Calculated properties

Compound; Space group; Functional; Cell volume per atom [Å³/atom]
NiBeSi; No. 62; r2SCAN meta-GGA; 13
CoTiAs2O6; No. 86; r²SCAN+U; 17